First-principles data

Calculations on a Ga atom (bonded to 4 O; 3.13 Å from the defect) at an O vacancy (charge 0; the missing O was bonded to 2 In and 1 Ga; nearest metals In at 2.4 Å, In at 2.5 Å, Ga at 3.1 Å, Ga at 3.4 Å and In at 3.5 Å) in low-density a-InGaZnO4 (ρ = 5.24 g/cm³) with r²SCAN (remark: such values missed their lab check; a learned potential made the glass; the sign means little, as η is near 1) yield a quadrupole coupling C_Q of ⁷¹Ga of -14.8 MHz and a field-gradient asymmetry η of 0.99.